Computed values

We ran r2SCAN+rVV10 shifted to the HSE06 gap on PdGeSeS$_{2}$ (C2/m, #12) and found that its computed onset above band gap is 0.32 eV, its onset of direct absorption at 10 per μm is 2.62 eV, its direct absorption at 589 nm is 0.00 per μm and its efficiency of an ideal solar cell 0.5 μm thick by direct absorption is 13.1 %.
When Mg$_{4}$LaCa (Imm2, #44) is calculated with r²SCAN, the reflectance (450 nm) is 58 %, the reflectance (550 nm) is 67 %, the reflectance (633 nm) is 70 % and the reflectance (650 nm) is 71 %.